pristine Ir(111), surface Ir atom (bonded to 9 Ir, and to Cl of the adsorbate; level with the adsorbate-free surface's top heavy atom; one of 5 alike) beside reacted WCl6 (split into Cl5W (on Ir) and Cl (on Ir)), coverage = 0.98/nm2 / r2SCAN ΔSCF on r2SCAN+rVV10 geometries (remark: its lab check passed, but had no case like this; other products may be lower) / core-level Ir 4f7/2 binding energy (from the Fermi level, calibrated to one measured line): 60.51 eV / core-level Ir 4f7/2 binding-energy shift (relative to the substrate's own line): -0.30 eV / initial-state part of the Ir 4f7/2 shift (relative to the substrate's own line): -0.32 eV / final-state (screening) part of the Ir 4f7/2 shift (relative to the substrate's own line): 0.02 eV